Computed values

With r2SCAN+rVV10, we obtain for rutile TiO₂ with 2 Ti replaced by Al and 1 oxygen vacancy in a supercell of 8 formula units (lowest arrangement found, (101) film strained 50% of the way to the lattice of MoO2, space group P1) (remark: not checked against measurements) a mean bond distance around Al of 1.889 Å, a shortest Al–ligand distance of 1.780 Å, an effective coordination number of Al of 5.4, a maximum Al displacement from the ideal position of 0.28 Å, a mean bond distance around Ti of 1.932 Å and a shortest Ti–ligand distance of 1.747 Å. With r2SCAN+rVV10, we obtain for the 180° domain wall on (10-10) in wurtzite AlP (the zigzag inversion boundary IDB*, at -3% biaxial strain across the polar axis) an avg. Al bond length, mid-domain of 2.335 Å, a lav(Al), domain wall of 2.324 Å and an average Al bond length in the activated state for wall propagation of 2.306 Å. Calculations on anatase-phase TiO₂ with 2 Al substituted for Ti and 1 O atom removed in a cell of 8 formula units (lowest arrangement found, (001) film at +2% biaxial strain, space group P-1) with r2SCAN+rVV10 (remark: not checked against measurements) yield a mean bond distance around Al of 1.831 Å, a shortest Al–ligand distance of 1.797 Å, an effective coordination number of Al of 4.9, a maximum Al displacement from the ideal position of 0.31 Å, a mean bond distance around Ti of 1.931 Å and a shortest Ti–ligand distance of 1.772 Å. With r2SCAN+rVV10, we obtain for the 180° polarization domain wall on (112̄0) in wurtzite-structure Al₀.₈₇₅Sc₀.₁₂₅N (inversion domain boundary of armchair type, one random atomic arrangement on 240 sites, no configurational averaging) an avg. Al bond length, mid-domain of 1.898 Å, an avg. Sc bond length, mid-domain of 2.056 Å, a lav(Al), domain wall of 1.892 Å and a lav(Sc), domain wall of 2.053 Å.